According to PET-OMAD-S (machine-learned potential), Zn6HfSc2(10-10) surface (space group P6/mmm) (t_film = 6.4 Å) has a surface energy of 1.55 J m⁻². At the r2SCAN+SOC level, the (100) surface of ScSeS (space group P-1) (11.2 Å film) (remark: doubtful: it includes the strain energy of another functional's geometry) shows a surface energy of 0.69 J m⁻². According to GGA-PBEsol, Cd2BaLi2Ge2(10-11) surface (space group R-3m) (t_film = 11.7 Å) has a surface energy of 0.78 J m⁻². According to r2SCAN+D3(BJ)-ATM, In2Rh3Mg(10-10) surface (space group P-3m1) (t_film = 7.7 Å) has a surface energy of 2.13 J m⁻². At the BEEF-vdW level, In3PtSc4(110) surface (space group P4/mmm) (t_film = 9.1 Å) (remark: doubtful: it includes the strain energy of another functional's geometry) shows a surface energy of 0.99 J m⁻². According to PET-OMat-S (machine-learned potential), Pd3Co4(100) surface (space group Immm) (t_film = 6.5 Å) has a surface energy of 1.82 J m⁻². According to HSE, AlPd5Mg2(100) surface (space group Pbam) (t_film = 13.5 Å) (remark: doubtful: it includes the strain energy of another functional's geometry) has a surface energy of 1.52 J m⁻². At the r2SCAN+SOC level, GaAu(11-20) surface (space group P63/mmc) (t_film = 9.6 Å) (remark: doubtful: it includes the strain energy of another functional's geometry) shows a surface energy of 0.92 J m⁻². According to GGA-PBEsol, Al5Ni2PtCo2(101) surface (space group P4/mmm) (t_film = 5.5 Å) has a surface energy of 2.43 J m⁻². According to GGA-PBEsol, the (010) surface of BaScAuS3 (space group P21/m) (5.9 Å film) has a surface energy of 0.71 J m⁻². At the r²SCAN level, PtNi(001) surface (space group I41/amd) (t_film = 9.5 Å) (remark: doubtful) shows a surface energy of 2.23 J m⁻². According to PET-MAD-S 1.6 (machine-learned potential), CuFrAs(110) surface (space group C2/m) (t_film = 11.9 Å) has a surface energy of 0.64 J m⁻². According to PET-MAD-S 1.6 (machine-learned potential), Ru(0001) surface (space group R-3m) (t_film = 17.1 Å) has a surface energy of 2.60 J m⁻². At the PET-OMat-S (machine-learned potential) level, the (10-10) surface of Sc2Rh4ZnSn (space group R-3m) (6.4 Å film) shows a surface energy of 1.66 J m⁻². At the LDA level, AlZrMg(10-10) surface (space group P-62m) (t_film = 20.4 Å) (remark: doubtful: it includes the strain energy of another functional's geometry) shows a surface energy of 1.67 J m⁻². According to PET-OMat-S (machine-learned potential), Ba2Si(001) surface (space group Pnma) (t_film = 10.0 Å) has a surface energy of 0.31 J m⁻². According to HSE, V2NiS4(010) surface (space group C2/m) (t_film = 4.8 Å) (remark: doubtful: it includes the strain energy of another functional's geometry) has a surface energy of 0.55 J m⁻². According to BEEF-vdW, the (11-20) surface of PtNi3 (space group R-3m) (5.2 Å film) (remark: doubtful: it includes the strain energy of another functional's geometry) has a surface energy of 1.98 J m⁻². At the GGA-PBEsol level, Sr2ZnPBi(110) surface (space group Cmc21) (t_film = 8.5 Å) shows a surface energy of 0.73 J m⁻². According to HISS, Cu2GeSe3(100) surface (space group Cmc21) (t_film = 11.7 Å) (remark: doubtful: it includes the strain energy of another functional's geometry) has a surface energy of 0.20 J m⁻². At the optB88-vdW level, Pd3Se2(0001) surface (space group R32) (t_film = 13.0 Å) (remark: doubtful: it includes the strain energy of another functional's geometry) shows a surface energy of 1.10 J m⁻². According to LDA, Ba2Se3(001) surface (space group P-1) (t_film = 19.5 Å) (remark: doubtful: it includes the strain energy of another functional's geometry) has a surface energy of 0.36 J m⁻². According to r2SCAN+D3(BJ), ordered Ta0.1Nb0.9(101) surface (space group P4/mmm) (t_film = 9.6 Å) has a surface energy of 2.99 J m⁻². At the mBEEF level, IrAsTe(001) surface (space group P213) (t_film = 6.2 Å) (remark: doubtful: it includes the strain energy of another functional's geometry) shows a surface energy of 1.01 J m⁻². At the r²SCAN level, PdGeBi(100) surface (space group C2/m) (t_film = 8.8 Å) shows a surface energy of 0.50 J m⁻². At the MACE-MPA-0 (machine-learned potential) level, Al2BaGe2(100) surface (space group I4/mmm) (t_film = 8.5 Å) shows a surface energy of 0.67 J m⁻². At the MACE-MPA-0 (machine-learned potential) level, PdIr2Fe(11-20) surface (space group R3m) (t_film = 8.1 Å) shows a surface energy of 2.36 J m⁻². According to SevenNet-l3i5 (machine-learned potential), Pt2YMg(110) surface (space group Fm-3m) (t_film = 9.4 Å) has a surface energy of 0.79 J m⁻². At the HSE level, InZr4GeN2(11-20) surface (space group P-6m2) (t_film = 6.5 Å) (remark: doubtful: it includes the strain energy of another functional's geometry) shows a surface energy of 1.69 J m⁻². At the PET-OMat-S (machine-learned potential) level, Ni4CoFe5(110) surface (space group P4/mmm) (t_film = 3.5 Å) shows a surface energy of 2.43 J m⁻². According to r²SCAN, Ti2N2O(010) surface (space group Cmc21) (t_film = 12.0 Å) has a surface energy of 1.47 J m⁻². According to LDA, AgCoHf4(110) surface (space group P4/mmm) (t_film = 8.9 Å) (remark: doubtful: it includes the strain energy of another functional's geometry) has a surface energy of 2.24 J m⁻².